First-principles data

When La2AgF8 in No. 12 is calculated with r²SCAN, the energy above the hull (EAH) is 113 meV/atom, the cohesive energy of the solid is 5.14 eV per atom and the ρ is 4.90 g cm⁻³.
When Al2Cr4Se9 in No. 165 is calculated with r²SCAN, the saturation magnetisation μ_0M_s is 0.46 T.
When Ni7AlAs2Te2 in I4/mmm is calculated with r²SCAN, the ε″ (interband, 3 eV) is 9.0 and the ε″ (interband, 5 eV) is 6.0.
We ran r2SCAN+rVV10 on K3Ce3PaS8 in R-3m and found that its me* (DOS) is 3.0 mₑ, its conduction-band effective DOS at 300 K is 1.3e+20 per cm³, its energy distance to the next-lowest conduction band with the same spin orientation is 0.01 eV, its E_CBM(opposite spin) − E_CBM is 0.22 eV, its hole effective mass mp* is 40 mₑ and its hole DOS mass mdh is 7.9 mₑ.